Calculated properties

Fe6SiGe2 in P-62m; BEEF-vdW; near-Fermi-level density of states (DOS, window half-width ≈ 0.2 eV) 0.616 states/eV per atom; electron spin polarization in an energy window around EF -57.11 %; highest spin moment of any atom 2.287 μ_B
Mo2RuNi(100) slab in I4/mmm, 7.6 Å thick film; rMS-RPBEl; near-Fermi-level density of states (DOS, window half-width ≈ 0.2 eV) 0.864 states/eV per atom
Y4PdCu2Zn, (11-20)-cut slab, t_film ≈ 7 Å, surface ∥ parent {110}_cubic, outermost Cu → Au; MS-PBEl; near-Fermi-level density of states (DOS, window half-width ≈ 0.2 eV) 0.818 states/eV per atom
TiMoSi4 in C2/m, (100) surface, 13.5 Å film; PBEsol; near-Fermi-level density of states (DOS, window half-width ≈ 0.2 eV) 0.536 states/eV per atom
Ni2In3 in P-3m1, (11-20) surface, 6.5 Å film; PBEsol; near-Fermi-level density of states (DOS, window half-width ≈ 0.2 eV) 0.537 states/eV per atom
YRhPO in P4/nmm; PBEsol; near-Fermi-level density of states (DOS, window half-width ≈ 0.2 eV) 0.474 states/eV per atom
V4Mo(0001) slab in R-3m, 8.7 Å thick film; PBEsol; near-Fermi-level density of states (DOS, window half-width ≈ 0.2 eV) 1.528 states/eV per atom
Co2AgCu2Al5(010) slab in Cm, 8.0 Å thick film; PBEsol; near-Fermi-level density of states (DOS, window half-width ≈ 0.2 eV) 0.489 states/eV per atom
CdCoOS in P4/nmm, (100) surface, 11.2 Å film; PBEsol; near-Fermi-level density of states (DOS, window half-width ≈ 0.2 eV) 0.565 states/eV per atom; electron spin polarization in an energy window around EF -46.39 %; highest spin moment of any atom 2.085 μ_B
ZrBi(001) slab in P4/nmm, 18.8 Å thick film; HSE06; near-Fermi-level density of states (DOS, window half-width ≈ 0.2 eV) 0.460 states/eV per atom
WNi3Zn2(110) slab in P4/mmm, 5.6 Å thick film; r2SCAN-L; near-Fermi-level density of states (DOS, window half-width ≈ 0.2 eV) 0.678 states/eV per atom
EuFe2Si2(101) slab in I4/mmm, 3.6 Å thick film; PBEsol; near-Fermi-level density of states (DOS, window half-width ≈ 0.2 eV) 1.658 states/eV per atom; electron spin polarization in an energy window around EF 23.59 %; highest spin moment of any atom 6.604 μ_B